We ran r²SCAN with spin–orbit coupling on Bi24V2O41 (P222, orthorhombic) and found that its r2SCAN+SOC band gap is 1.86 eV.
We ran r2SCAN on calcium orthotellurate (R-3, rhombohedral) and found that its ΔHf is -2.62 eV per atom.
We ran r²SCAN+rVV10 on Ag4GaTe5 (I4/m, tetragonal) and found that its density of states at the Fermi level with spin-orbit coupling is 0.47 per eV per atom.
We ran r²SCAN+rVV10 on RbMgPuSe3 (Cmcm, orthorhombic) and found that its abs(m_spin) on Pu (SOC) is 4.66 μ_B.
When Sc2CoRh (P4/mmm, tetragonal) is calculated with r2SCAN, the C11 is 229 GPa, the C12 is 71.2 GPa, the C13 is 74.6 GPa, the C33 is 210 GPa, the C44 is 61.3 GPa and the C66 is 62.1 GPa.
We ran r2SCAN on Sc3Mg4Au4 (Immm) and found that its 450 nm reflectance is 52 %, its 550 nm reflectance is 63 %, its 633 nm reflectance is 64 % and its 650 nm reflectance is 65 %.
We ran r²SCAN+rVV10 on Na2NpSe3 (C2/m, monoclinic) and found that its first-neighbor distance r(Np–Se) is 2.83 angstrom and its first-neighbor distance r(Na–Se) is 2.91 angstrom.
We ran r²SCAN+rVV10 on Ba2ZnSb2 (Cmc21, orthorhombic) and found that its principal EFG component Vzz at the Zn site is -2.28 ×10²¹ V/m², its EFG asymmetry (Zn) is 0.50, its magnitude of CQ(Zn) is 6.72 MHz and its frequency of the uppermost Zn NQR line is 1.93 MHz.
We ran r2SCAN on YAg2Ga (P63/mmc, hexagonal) and found that its bare Drude plasma energy is 4.75 eV, its smallest principal value of unscreened ħω_p is 3.59 eV, its lowest bulk plasmon energy is 1.74 eV, its transparency bandwidth above the plasmon resonance is 0.00 eV, its solar absorptivity of the opaque material is 41 % and its visible light transmission (VLT) through a 10 nm film is 32 %.
We ran r2SCAN on CeGa2Al2 (I4/mmm) and found that its interband ε2 at 0.5 eV is 53, its interband ε2 at 0.75 eV is 38, its interband ε2 at 1 eV is 37, its interband ε2 at 1.25 eV is 38, its interband ε2 at 1.5 eV is 32 and its interband ε2 at 2 eV is 24.
We ran r²SCAN+rVV10 on AgAu2InTe4 (I-42m) (remark: metallic, and in good metals electrons carry most of the heat) and found that its bulk/shear modulus ratio is 7.47, its speed of sound (longitudinal) is 2.95 km s⁻¹, its speed of sound (transverse waves) is 0.99 km s⁻¹, its average speed of sound is 1.13 km s⁻¹, its TD is 107 K and its minimum phonon thermal conductivity is 0.28 W/(m K).
We ran r2SCAN on ZrZnGe (P4/nmm, tetragonal) and found that its n(Zr 4d) per atom summed over filled states is 3.4, its mean energy of the filled zirconium 4d states measured from the Fermi level is -2.44 eV, its n(Zn 3d) per atom summed over filled states is 9.9, its mean energy of the filled zinc 3d states measured from the Fermi level is -8.26 eV, its n(Ge 4s) per atom summed over filled states is 1.4 and its mean energy of the filled germanium 4s states measured from the Fermi level is -9.74 eV.
We ran r²SCAN+rVV10 shifted to the HSE06 gap on C10H13N5OS (C2, monoclinic) and found that its long-wavelength refractive index is 1.81, its electronic dielectric constant is 3.27, its 589 nm refractive index is 1.86, its Δn(λ → ∞) is 0.349, its 589 nm birefringence is 0.399 and its Vd is 22.
When CmAtBr2 (C2/m, monoclinic) is calculated with r²SCAN+rVV10, the calculated smallest direct gap is 2.87 eV and the calculated SOC-corrected band gap is 2.06 eV.
When DyAs (Fm-3m) is calculated with r2SCAN, the bare Drude plasma energy is 2.03 eV, the lowest bulk plasmon energy is 11.29 eV, the solar absorptivity of the opaque material is 63 %, the visible light transmission (VLT) through a 10 nm film is 41 % and the interband ε2 averaged over 800–2500 nm is 7.1.
When Mg5In4Sn (P4/mmm) is calculated with r2SCAN, the hyperbolic bandwidth is 0.15 eV and the interband ε2 averaged over 800–2500 nm is 22.